Within MACE-MPA-0+D3(BJ) (machine-learned potential), trigonal Zr<sub>3</sub>PtS<sub>6</sub>Se<sub>2</sub> (space group #156) (-3% biaxial strain in the (0001) plane) is found to have an average volume per atom of 21 Å³/atom. tetragonal Ba<sub>3</sub>AlO<sub>4</sub>F (space group #140) was studied in r2SCAN, where its average volume per atom equals 17 Å³/atom.